1. VMn3Te8, substitutional chromium impurity at the manganese site in a sheet, 1 in 9: r2SCAN+rVV10 largest spin moment on one atom 3.617 μB
2. tetragonal CmSe2 (space group P4/nmm): HISS largest spin moment on one atom 6.852 μB
3. WO3 (space group P-421m), Au substituting for W, 1 in 8: r2SCAN largest spin moment on one atom 0.115 μB
4. kotoite-type Mn3B2O6: r2SCAN+rVV10 (remark: not the ground state) largest spin moment on one atom 4.397 μB
5. orthorhombic MgVO3 (space group Cmcm): vdW-DF largest spin moment on one atom 0.976 μB
6. OsO2Cl2, I substituting for Cl in a sheet, 1 in 8: HSE06 (remark: doubtful) largest spin moment on one atom 0.916 μB
7. Rb2LiCrBr6 (space group P-3m1), (10-10) surface, 6.3 Å film: r2SCAN largest spin moment on one atom 2.962 μB
8. CsKNiCl5 (space group Imm2): r2SCAN50 largest spin moment on one atom 1.551 μB
9. trigonal CsYMnBr6 (11-20) (space group P312), 10.5 Å film: HISS largest spin moment on one atom 4.696 μB
10. MgMn5O8 (space group I-4m2): SCAN+rVV10 (remark: not the ground state) largest spin moment on one atom 4.427 μB
11. orthorhombic copper germanate: r2SCAN+D3(BJ) largest spin moment on one atom 0.687 μB
12. α-SnO (space group P4/nmm), Mo substituting for Sn, 1 in 16: r2SCAN (remark: doubtful: differences from other cells or methods may come from unequal k-meshes, smearings or other settings) largest spin moment on one atom 2.094 μB
13. monoclinic Co2P2O7 (cobalt pyrophosphate) (space group P2_1/c), (010) surface plane, 4.8 Å film: HISS (remark: not the ground state) largest spin moment on one atom 2.702 μB
14. trigonal CaMg5P4 (space group P-3m1), neutral phosphorus vacancy (next to 7 Mg), 40-atom cell: PBEsol largest spin moment on one atom 0.023 μB
15. monoclinic Mg5MnS6 (space group C2/m): vdW-DF-cx largest spin moment on one atom 4.376 μB
16. rhombohedral Ba2NCl (space group R-3m), substitutional oxygen impurity at the chlorine site, 25% O: B3PW91 (remark: doubtful: differences from other cells or methods may come from unequal k-meshes, smearings or other settings) largest spin moment on one atom 0.570 μB